DFT results

r2SCAN meta-GGA gives diffusion of the Al vacancy along the Σ5 (210)[001] symmetric tilt grain boundary in L12 Al3Sc (remark: not checked against measurements) a segregation energy from the same defect in bulk Al3Sc (negative if bound) of -0.86 eV.